Simulation summary

We ran LC-ωPBE-D3(BJ)/SMD//B3LYP-D4 on H2O2-mediated Ge–O bond scission in the GeO2 model cluster GeCl3-OGeH3 in water without cleavage of the etchant's O–O bond (3 further explicit waters, etchant at 1 mol/L, associative path) (remark: this method missed its lab check; the change with temperature is unreliable) and found that its log10 of the Eyring rate per bond in s⁻¹ (80 °C, 1 mol/L of etchant) is 1.2.

When NH3-assisted hydrolysis of the Si–Ge bond in the SiGe cluster model Si(GeH3)(OH)2-GeH3 in aqueous solution (3 further explicit waters, etchant at 1 mol/L, associative path) is calculated with ωB97M-V/C-PCM//B3LYP-D4 (remark: this method missed its lab check; the change with temperature is unreliable; ωB97M-V's barriers for Ge and SiGe are far above those from measured etch rates), the log10 of the Eyring rate per bond in s⁻¹ (80 °C, 1 mol/L of etchant) is 2.5.

When the aqueous cleavage of the Si-O bond of Si(OH)-O at a corner of the cube Si8O12, whose other corners bear H (a cluster model of SiO2) by F⁻ (3 further explicit waters, etchant at 1 mol/L, associative path) is calculated with PBE0-D3(BJ)/SMD//B3LYP-D4 (remark: this method missed its lab check; the change with temperature is unreliable; B3LYP-D4 and ωB97M-V disagree, so the saddle may be misplaced), the log10 of the Eyring rate per bond in s⁻¹ (80 °C, 1 mol/L of etchant) is -6.4.

When the two-HF pathway for Si–N cleavage of the silicon nitride model cluster Si(OH)3-NH2 in water (3 further explicit waters, etchant at 1 mol/L, its parts already together, associative path) is calculated with LC-ωPBE-D3(BJ)/SMD//B3LYP-D4 (remark: this method missed its lab check; the change with temperature is unreliable; ωB97M-V's Si-N barriers are far below those from measured etch rates), the log10 of the Eyring rate per bond in s⁻¹ (80 °C, 1 mol/L of preassociated etchant) is 9.8.

When the breaking of the Si-O bond in Si(OH)3-OH with HF2⁻ as the aqueous etching species (no further explicit waters, etchant at 1 mol/L, associative path) is calculated with ωB97M-V/C-PCM//B3LYP-D4 (remark: this method missed its lab check; the change with temperature is unreliable; with so few waters the separated reactants lie too high, so the etchant seems too reactive), the log10 of the Eyring rate per bond in s⁻¹ (80 °C, 1 mol/L of etchant) is 7.0.

We ran PBE0-D3(BJ)/SMD//B3LYP-D4 on F⁻ attack on Si(OH)3-CH2SiH3 (a cluster representing SiC or SiCO) with Si–C cleavage in water (2 further explicit waters, etchant at 1 mol/L, associative path) (remark: this method missed its lab check; the change with temperature is unreliable) and found that its log10 of the Eyring rate per bond in s⁻¹ (80 °C, 1 mol/L of etchant) is -5.9.

We ran PBE0-D3(BJ)/SMD//B3LYP-D4 on the oxidation of the Ge-Si bond in the SiGe cluster model GeH(SiH3)(OH)-SiH3 by aqueous peracetic acid (3 further explicit waters, etchant at 1 mol/L, multistep oxidation) (remark: this method missed its lab check; the change with temperature is unreliable; ωB97M-V's barriers for Ge and SiGe are far above those from measured etch rates) and found that its log10 of the Eyring rate per bond in s⁻¹ (80 °C, 1 mol/L of etchant) is 0.5.

We ran r2SCAN-D4/SMD//B3LYP-D4 on the aqueous cleavage of the Si-O bond of Si(OSiH3)(OH)2-OSiH3 (a cluster model of SiO2) by water (3 further explicit waters, in pure water, associative path) (remark: this method missed its lab check; the change with temperature is unreliable) and found that its log10 of the Eyring rate per bond in s⁻¹ (80 °C, in pure water) is -0.3 and its log10 of the Eyring rate per bond in s⁻¹ (160 °C, in pure water) is 0.2.